DFT results

Within HSE06 hybrid DFT, Be on Al's site next to Zr on Al's site in wurtzite AlN in P63mc (charge +1, spin 1/2, about C1 symmetry, nucleus: N with 4 Al at 1.89 to 1.90 Å, 2.88 Å from the atom with the most spin) is found to have an a_iso(¹⁴N) of 3.76 MHz, a ¹⁴N dipolar HFCC A_dip (A∥ = A_iso + 2A_dip) of 2.64 MHz, a ¹⁴N NQCC of 0.23 MHz, a quadrupole asymmetry parameter of 0.46, a Voronoi spin population of the atom of 0.045 electrons and a spin-up minus spin-down s occupation in the atom's PAW sphere of 0.002 electrons.